DFT results

At the r2SCAN level, a neutral Ge vacancy (V_Ge) (next to 1 Ge and 3 Si) in SnGe4Si9 (space group R3m, No. 160) (42-atom cell) shows a mean outward relaxation of the nearest neighbours around the defect of -0.609 angstrom and a maximum displacement of a host atom from its unrelaxed position of 2.285 angstrom.
According to r2SCAN, a neutral Ca vacancy in Ca3La5Se8 (space group R-3m) (32-atom cell) has a mean outward relaxation of the nearest neighbours around the defect of 0.066 angstrom and a maximum displacement of a host atom from its unrelaxed position of 0.069 angstrom.
According to PBEsol, a neutral Sn vacancy (V_Sn) (next to 2 Ge and 2 Si) in Sn3GeSi2 (space group I-4m2, No. 119) (30-atom cell) has a mean outward relaxation of the nearest neighbours around the defect of -0.573 angstrom and a maximum displacement of a host atom from its unrelaxed position of 0.727 angstrom.
According to r2SCAN, a neutral Hg vacancy (V_Hg) (site 1 of 2) in Cd2HgSeTe2 (space group P3m1, No. 156) (36-atom cell) has a mean outward relaxation of the nearest neighbours around the defect of -0.281 angstrom and a maximum displacement of a host atom from its unrelaxed position of 0.286 angstrom.